Computed values

Within r²SCAN molecular dynamics, one impact of a neutral 6.8 eV Xe atom on clean Pt(111) surface (incident at 45° from the normal, on a line that passes 1.37 Å from Pt at the top and 0.74 Å from Pt at the top, slab at 0 K, depths below the host's highest atom, negative above it) (remark: one trajectory, not a mean) is found to have a kinetic energy (KE) of the substrate atoms at a simulation time of 113.1 fs of 0.49 eV, a kinetic energy (KE) of the substrate atoms at a simulation time of 136.5 fs of 1.72 eV, a kinetic energy (KE) of the substrate atoms at a simulation time of 191 fs of 1.12 eV, a kinetic energy (KE) of the substrate atoms at a simulation time of 243.1 fs of 0.96 eV, a kinetic energy (KE) of the substrate atoms at a simulation time of 295.3 fs of 1.15 eV and a kinetic energy (KE) of the substrate atoms at a simulation time of 347.7 fs of 1.31 eV.
One impact of a neutral 8 eV He atom on clean W(100) surface (incident along the normal, on a line that passes 1.45 Å from W at the top and 1.35 Å from W 1.5 Å below the top, slab at 0 K, depths below the host's highest atom, negative above it) was studied in r²SCAN molecular dynamics (remark: one trajectory, not a mean), where its kinetic energy (KE) of the substrate atoms at a simulation time of 0.7 fs equals 0.00 eV, its kinetic energy (KE) of the substrate atoms at a simulation time of 4 fs equals 0.00 eV, its kinetic energy (KE) of the substrate atoms at a simulation time of 7.3 fs equals 0.00 eV, its kinetic energy (KE) of the substrate atoms at a simulation time of 10.8 fs equals 0.00 eV, its kinetic energy (KE) of the substrate atoms at a simulation time of 14.5 fs equals 0.01 eV and its kinetic energy (KE) of the substrate atoms at a simulation time of 15.3 fs equals 0.02 eV.
Within r²SCAN molecular dynamics, one impact of a neutral 25 eV Ar atom on clean monoclinic HfO₂(1̄11) surface (incident along the normal, on a line that passes 0.80 Å from O 1.2 Å below the top and 1.59 Å from Hf 1.2 Å below the top, slab at 0 K, depths below the host's highest atom, negative above it) (remark: one trajectory, not a mean) is found to have a kinetic energy (KE) of the substrate atoms at a simulation time of 36.4 fs of 8.89 eV, a kinetic energy (KE) of the substrate atoms at a simulation time of 52.4 fs of 8.17 eV, a kinetic energy (KE) of the substrate atoms at a simulation time of 101 fs of 7.48 eV, a kinetic energy (KE) of the substrate atoms at a simulation time of 131 fs of 7.04 eV, a kinetic energy (KE) of the substrate atoms at a simulation time of 146 fs of 8.81 eV and a kinetic energy (KE) of the substrate atoms at a simulation time of 176 fs of 9.30 eV.
Within r²SCAN molecular dynamics, one impact of a neutral 50 eV Ar atom on Si(100)-(2×1) with Br-saturated dimers (1 Br on each dimer Si) (incident at 75° from the normal, on a line that passes 1.68 Å from Br 2.1 Å above the top and 0.29 Å from Br 2.1 Å above the top, slab at 0 K, depths below the host's highest atom, negative above it) (remark: one trajectory, not a mean) is found to have a kinetic energy (KE) of the substrate atoms at a simulation time of 25.9 fs of 0.01 eV, a kinetic energy (KE) of the substrate atoms at a simulation time of 30.2 fs of 0.05 eV, a kinetic energy (KE) of the substrate atoms at a simulation time of 55.7 fs of 0.39 eV, a kinetic energy (KE) of the substrate atoms at a simulation time of 81.5 fs of 1.04 eV, a kinetic energy (KE) of the substrate atoms at a simulation time of 84.2 fs of 1.23 eV and a kinetic energy (KE) of the substrate atoms at a simulation time of 99.1 fs of 1.95 eV.